DFT results

1. SnBr2, two-dimensional structure: HSE06 conduction band minimum below the vacuum level 4.0 eV
2. rhombohedral MgZn4S4Se (No. 160), +0.75% isotropic strain within the (10-10) plane: PBEsol cell volume per atom 21 Å^3/atom
3. monoclinic Cu4ClI3 (No. 8), at a pressure of 0.5 GPa: CHGNet 0.3.0 (machine-learned potential) cell volume per atom 25 Å^3/atom
4. In (Im-3m): PBEsol electronic density of states near the Fermi level (within about 0.2 eV) 0.447 states/eV per atom, avg. Fermi velocity vF 15.28 10⁵ m/s, single-crystal elastic constant C11 43.69 GPa, single-crystal elastic constant C12 45.42 GPa, single-crystal elastic constant C44 11.60 GPa
5. cubic AlP: PBEsol cell volume per atom 20 Å^3/atom
6. V3B4 (Immm), -0.8% biaxial strain in the (001) plane: PBEsol electronic density of states near the Fermi level (within about 0.2 eV) 0.400 states/eV per atom, energy relative to the unstrained structure 2.473 meV atom⁻¹, average in-plane normal stress (+ tensile, − compressive) -5.688 GPa
7. tetragonal HfZrO4 (No. 88): optB88-vdW calculated lowest direct bandgap 4.274 eV
8. monoclinic TiNbN2 (No. 10): PBEsol electronic density of states near the Fermi level (within about 0.4 eV) 0.411 states/eV per atom
9. orthorhombic HfZr3O8 (No. 38), -1.5% isotropic strain within the (010) plane: PET-OMat-S (machine-learned potential) energy relative to the unstrained structure 4.505 meV atom⁻¹, average in-plane normal stress (+ tensile, − compressive) -4.306 GPa
10. monoclinic IrCo2 (No. 15), -1.5% isotropic strain within the (001) plane: MACE-MPA-0 (machine-learned potential) energy relative to the unstrained structure 8.959 meV atom⁻¹, average in-plane normal stress (+ tensile, − compressive) -8.179 GPa
11. tetragonal NaMgAs (No. 129), -0.5% [100] uniaxial strain: PBEsol (remark: doubtful) εs 17
12. trigonal ScInAlN3 (No. 156), +1.5% [11-20] uniaxial strain: r²SCAN (remark: doubtful) me* 0.69 m_e
13. tetragonal RuNiCu2 (No. 123): PET-OMat-S (machine-learned potential) ΔEf 0.3 eV atom⁻¹
14. trigonal In2AlAs3 (No. 156): PBEsol cell volume per atom 26 Å^3/atom
15. tetragonal Pb2Sn2SeTe3 (No. 123): PBE cell volume per atom 33 Å^3/atom
16. Pt2Al3 (P-3m1): MEAM (force field) (remark: without LO-TO splitting) top zone-centre optical mode 457 cm^-1